optB88-vdW//rev-vdW-DF2 gives CH3N* → CH3* + N* on the Si-terminated Mo5Si3(110) surface (remark: the same calculation in rev-vdW-DF2 missed its lab check) an activation energy (E_a) relative to the adsorbed reactant state of 2.24 eV.
RPBE on rescaled rev-vdW-DF2 geometries gives the S_Si defect in the first atomic layer of Si-terminated t-MoSi2(112) (structural relaxation displaces sulfur from the site) (remark: the same calculation in rev-vdW-DF2 missed its lab check on pure metals) a substitution energy of S for Si (S referenced to gas-phase H2S minus H2, Si to solid Si) of -0.23 eV and an energy of segregation from the corresponding site 4.4 Å deep to this site (negative if favorable) of -1.66 eV.
detailed balance with unit sticking on optB88-vdW//rev-vdW-DF2 gives the WCl5 adsorbate on W(110) (remark: the same calculation in rev-vdW-DF2 missed its lab check on binding energies; some starts fell apart, so it may be short-lived) a log10(k_d/s⁻¹) for desorption at 200 °C of -40.0, a log10(k_d/s⁻¹) for desorption at 300 °C of -29.9 and a log10(k_d/s⁻¹) for desorption at 400 °C of -22.8.
optB88-vdW//rev-vdW-DF2 gives the Ru(PF2)2 adsorbate on Ru(0001) (remark: the same calculation in rev-vdW-DF2 missed its lab check) a reaction energy to form it from solid ruthenium and gaseous HF, PH3 and H2 of -4.55 eV.
ωB97M-V//ωB97X-D3(BJ) predicts that the gas-phase dissociation ZrEt4⁺ (rearranged) → ZrEt3⁺ (rearranged) + C2H5 (remark: not checked against measurements) has a dissociation energy (T = 0 K) of 0.68 eV.
harmonic transition-state theory on RPBE//rev-vdW-DF2 gives the reaction N2H4* → 2 NH2* on Mo(110) precovered with 12.5 NH per nm² (1.12 nm² cell) (remark: the barrier may be too high, as the path starts above the reactants' lowest state; the reactant is unbound in this method, so this means little) a decadic logarithm of the forward rate coefficient in s⁻¹ at 200 °C of -1.4, a decadic logarithm of the forward rate coefficient in s⁻¹ at 300 °C of 1.1 and a decadic logarithm of the forward rate coefficient in s⁻¹ at 400 °C of 2.8.
CCSD(T)//ωB97X-D3(BJ) gives SnCl2 → SnCl + Cl (gas phase) (remark: not checked against measurements) a bond dissociation energy at 0 K of 3.90 eV.
r2SCAN-D4//ωB97X-D3(BJ) gives electron-impact cracking of InCl2(OCH2CF3) gas to InCl(OCH2CF3)⁺ + Cl + 2e⁻ (remark: not checked against measurements) a thermodynamic energy threshold E_thr at 0 K of 11.43 eV.
rev-vdW-DF2//r2SCAN+rVV10 gives In(CH3)3/GaAs(110) (clean surface) (coverage 0.74 per nm², reacted: split into InC2H6 (on As) and CH3 (on Ga), 1 In-C bond opened) (remark: the same calculation in r2SCAN+rVV10 missed its lab check; other products may be lower) a reaction energy for chemisorption from the gas, with reaction at the surface (negative = exothermic) of -1.49 eV.
r2SCAN + SOC + Boltzmann transport with a constant mean free path predicts that hexagonal Laves phase LaOs2 (structure optimized with r2SCAN) (remark: the same calculation in r2SCAN missed its lab check) has an apparent carrier concentration from the magnitude of the mean Hall coefficient at 295 K of 2.49 ×10²² cm⁻³ and a Hall mobility at 295 K normalized to a 1 nm mean free path of 1.72 cm2/V·s.
PBEsol predicts that a 6-atom Ir cluster on bare α-MoO3(010) (lowest form found, unreacted with the surface) (remark: the same calculation in r2SCAN+rVV10 missed its lab check) has a cluster binding energy per atom vs. separated adatoms on the surface (positive = bound) of 0.80 eV, an energy required to detach a single atom from the cluster onto the bare surface as an isolated adatom of 0.85 eV, an excess energy per atom relative to the bulk metal of 2.49 eV, an average energy per atom needed to remove all atoms of the cluster from the surface to vacuum as free atoms of 5.89 eV and a splitting energy into 3-atom + 3-atom adsorbed clusters of 1.72 eV.
HISS gives the interstitial O2 molecule in InGaZnO4 (amorphous) (next to a cavity, relaxed structure at charge 0: triplet O2 bound to In through one O at 2.62 Å, second O not metal-bound) (remark: a learned potential made the glass; not checked against measurements, and a related check on crystals missed; one site in one model) a (−/0) CTL below the CBM of 1.08 eV.
PBE0-D3(BJ)//ωB97X-D3(BJ) predicts that the gas-phase DI process e⁻ + RuI2(CO) → 2e⁻ + RuI2⁺ + CO (remark: not checked against measurements; a ground state's spin is unsure) has a thermodynamic energy threshold E_thr at 0 K of 10.46 eV.
r2SCAN+rVV10 gives the 180° domain wall on (31-40) in wurtzite AlN (an IDB* with a kink every 3½ cells, whose step moves those kinks, at +4% biaxial strain across the polar axis) (remark: this method missed its lab check) an expansion normal to the domain wall of 4 pm.
transition-state theory on HSE06-D3(BJ)//r2SCAN+rVV10 gives the reaction O-H* + SiMe2(C2H4CF3)(NMe2) → O-SiMe2(C2H4CF3)* + HNMe2 (SiMe2(C2H4CF3)(NMe2) = (dimethylamino)dimethyl(3,3,3-trifluoropropyl)silane) on a-SiO2 slab with 4.1 surface OH per nm² (1.45 nm² surface unit cell, gas-phase pressure of 10 Pa) (remark: not checked against measurements; one patch of a glass that a learned potential made; the slab has a lower form) an E_a for desorption of the gaseous product (Arrhenius, 250 °C) of 0.37 eV and a log10 of the desorption rate constant of the gaseous product in s⁻¹ at 250 °C of 12.3.
PBEsol gives S solute at the CSL-matched Cu(111)‖Ru(0001) interface (Γ = 1/0.72 atoms/nm², 13:12 interface supercell, twisted by 16.1°, Ru lattice strained -2.7% and -2.7%) (remark: not checked against measurements; an idealized interface, with no sites tried inside the Ru) a solute segregation energy to the lowest-energy site from a substitutional site in bulk Cu (negative if bound) of -0.59 eV.
rev-vdW-DF2 predicts that the reaction TiCpCl3(g) + 3 Al(CH3)3(g) + 9/2 H2(g) → TiAl(s) + AlCp(g) + AlCl3(g) + 9 CH4(g) (remark: this method missed its lab check, putting depositions too far uphill) has an electronic energy change of the reaction, ΔE of -4.28 eV, a reaction free energy at 200 °C with each gas at 1 bar of -4.34 eV, a reaction free energy at 300 °C with each gas at 1 bar of -4.49 eV and a reaction free energy at 400 °C with each gas at 1 bar of -4.61 eV.
r2SCAN predicts that LaRh3Si2 (P6/mmm) (remark: not checked against measurements; the lattice has imaginary phonons at 295 K in one or more functionals) has a La s contribution to the projected density of states at the Fermi level of 1 %, a La p-orbital share of the PDOS at E_F of 1 %, a PDOS_La-d(E_F)/ΣPDOS(E_F) of 15 %, a relative weight of lanthanum f orbitals in the projected N(E_F) of 3 %, a Rh s contribution to the projected density of states at the Fermi level of 3 % and a Rh p-orbital share of the PDOS at E_F of 5 %.
HSE06 gives the Σ3 (110) twist grain boundary in diamond-cubic Si (remark: not checked against measurements) a work of separation of the interface of 2.76 J m-2.
rev-vdW-DF2 on r2SCAN+rVV10 geometries predicts that lone iridium adatom on suspended monolayer graphene with a subnanometre pore of one missing C6 ring, its 6 rim atoms replaced by nitrogen (remark: the same calculation in r2SCAN+rVV10 missed its lab check) has a binding energy at the global-minimum site with respect to the free atom, positive if bound of 5.49 eV and a lowest-energy-site energy with respect to an adatom on the pristine monolayer of -3.98 eV.
r2SCAN+rVV10 predicts that a free-standing HfO2 slab (parent phase: monoclinic P21/c, orientation: (100), cation layers: 6) (NH groups replacing surface oxygen one for one, 1 per 27 Å² on each face) (remark: not checked against measurements) has an effective CN in cation plane 1, numbered from the surface inward and averaged over both faces of 5.6, an effective CN in cation plane 2, numbered from the surface inward and averaged over both faces of 6.5 and an effective CN in cation plane 3, numbered from the surface inward and averaged over both faces of 6.8.
LAK on r2SCAN geometries predicts that a Ga atom (bonded to 4 O; 3.63 Å from the defect) at interstitial H (charge -1; as a hydroxyl; nearest metals Zn at 2.4 Å, Zn at 2.5 Å, Ga at 2.5 Å, Zn at 2.8 Å and In at 3.1 Å) in a-In–Ga–Zn–O with cation ratio In:Ga:Zn = 1:3:2 (remark: such values missed their lab check; a learned potential made the glass; metals trap two of the electrons, and in HSE06 such forms are almost never as stable as charge +1; includes a lasting rearrangement of the glass) has a ⁷¹Ga quadrupolar coupling constant C_Q of -21.4 MHz.
RPBE ΔSCF on r2SCAN+rVV10 geometries predicts that a surface Rh atom (bonded to 9 Rh, and to O of the adsorbate; level with the adsorbate-free surface's top heavy atom; one of 3 alike) beside intact adsorbed OH on adsorbate-free Rh(111) (surface concentration Γ = 1.01 nm⁻²) has a binding energy of the Rh 3d5/2 photoemission line (zero at the Fermi level, calibrated using one measured line) of 306.90 eV and a Rh 3d5/2 binding energy shift relative to the substrate peak of -0.32 eV.
B2GP-PLYP-D3(BJ)//ωB97X-D3(BJ) gives the gas-phase dissociative ionization e⁻ + BMeCl → BCl⁺ + CH3 + 2 e⁻ (remark: not checked against measurements) a thermodynamic energy threshold E_thr at 0 K of 12.56 eV.
rev-vdW-DF2 gives Al(C2H5)Cl adsorbed on Al/Sc-terminated Al3Sc(111) an adsorbate net charge from Bader charge analysis of -0.35 e, an adsorption-induced work function shift Δφ for a surface area of 1.16 nm² per adsorbate of -0.02 eV and a top harmonic vibrational frequency of the adsorbed species of 2977 cm^-1.
r2SCAN + SOC + Boltzmann transport predicts that Ni3Sb (Pmmn) (with the a axis shorter than b) (remark: the same calculation in r2SCAN missed its lab check) has a ρ_a(295 K), phonon-limited of 9.08 micro-ohm cm, an electrical resistivity due to phonon scattering at 295 K, current along b of 15.7 micro-ohm cm, a ρ_ph along the c axis at 295 K of 11.9 micro-ohm cm and a phonon-limited electrical resistivity at 295 K, averaged over directions of 11.6 micro-ohm cm.
optB88-vdW//rev-vdW-DF2 predicts that TiCl3 adsorbed on Si-terminated C54-TiSi2(111) precovered with 13.2 Si per nm² (1.36 nm² cell) (remark: the same calculation in rev-vdW-DF2 missed its lab check on clean surfaces; the search may have missed a lower arrangement of the layer) has an adsorption energy E_ads (negative = bound) of -2.18 eV and an adsorption energy difference from the bare surface (positive if weaker) of -0.21 eV.
ωB97M-V/C-PCM//B3LYP-D4 predicts that the aqueous reaction HF + Si(OH)3(CH2CH2SiH3) → SiH3(CH2CH3) + SiF(OH)3 (undissociated molecules at 1 mol/L in pure water, no explicit solvent) (remark: checked against only a few measurements) has a Gibbs free energy of reaction at 25 °C of -146.5 kJ mol⁻¹.
rev-vdW-DF2 predicts that CH2C(N)NH on Ni/Si-terminated NiSi(111) has a shortest C-Si distance (adsorbate C, surface Si) of 2.00 Å, a shortest N-Si distance (adsorbate N, surface Si) of 1.74 Å, a shortest N-Ni distance (adsorbate N, surface Ni) of 1.95 Å, a carbon–hydrogen bond length in the adsorbate of 1.10 Å, a C-C bond length of the adsorbed species of 1.48 Å and a max. C-N bond length (adsorbate) of 1.35 Å.
transition-state theory on rev-vdW-DF2//r2SCAN+rVV10 gives the reaction O-H* + MoO2Cl2 → O-MoO2Cl* + HCl on hydroxylated m-ZrO2(-111) slab carrying 4.5 bridging OH per nm² (1.33 nm² surface unit cell, gas-phase pressure of 10 Pa) (remark: this method missed its lab check on sticking probabilities; a higher saddle may lie on the way; the saddle covers only part of the step) a log10 of the reverse rate constant in s⁻¹ at 250 °C of 5.9 and a decadic logarithm of the reaction probability per incident molecule at 250 °C of 0.0.
PBE0-D4//rev-vdW-DF2 predicts that solid Zr(C11H19O4)2(NEt2)2 (C11H19O4 has SMILES CC(C)(C)OC(=O)C=C([O-])OC(C)(C)C) (ordered P-1 representation of a disordered molecular crystal, 4-formula-unit primitive cell, hypothetically packed as in the analogous Hf compound) (remark: the same calculation in rev-vdW-DF2 missed its lab check on differences between like compounds) has an electronic sublimation energy (no vibrational corrections) of 140.4 kJ mol⁻¹, a latent heat of sublimation at 298 K, estimated by subtracting 2RT from the static energy of 135.5 kJ mol⁻¹ and a D4 London dispersion contribution to the sublimation energy (no vibrations) of 159.7 kJ mol⁻¹.
PBEsol on r2SCAN+rVV10 geometries gives perovskite SrTiO3 with 1 Zr for Ti in 4 formula units ((001) film clamped to the lattice of SrRuO3, space group P4, pseudocubic axes a ≤ b) (remark: not checked against measurements; functionals give different space groups; for one orientation of the dopants) a mean Born effective charge Z*_aa of Sr of 2.49 e, a mean Born effective charge Z*_bb of Sr of 2.49 e, an average dynamical effective charge of strontium in the c direction of 2.64 e, a mean Born effective charge Z*_aa of Zr of 6.49 e, a mean Born effective charge Z*_bb of Zr of 6.49 e and an average dynamical effective charge of zirconium in the c direction of 6.50 e.